DFT results

DD-RSH-CAM gives a substitutional Cd impurity at the Zr site (Cd_{Zr}) in ordered Hf0.5Zr0.5O2 in Cmmm (remark: this charge state isn't settled) a shortest Cd–O bond length, q = +2 of 2.11 Å, a Cd displacement from the ideal lattice site, charge state +2 of 0.25 Å, a shortest Cd–O bond length, q = +1 of 2.08 Å, a Cd displacement from the ideal lattice site, charge state +1 of 0.46 Å, a shortest Cd–O bond length, q = -1 of 2.22 Å and a Cd displacement from the ideal lattice site, charge state -1 of 0.12 Å.